compound  case  functional  length of the new N-Al bond in the product [Å]  length of the new H-Al bond in the product [Å]
clean AlN(0001)-2×2 with Al adatoms  reaction N2H4(g) → N2H3* + H* (dissociative adsorption; N2H3 goes to the Al rest atom and H to the Al adatom) at an adatom and the nearest rest atom (bare Al and bare Al), 1.00 nm² cell  r2SCAN+rVV10  1.89  1.75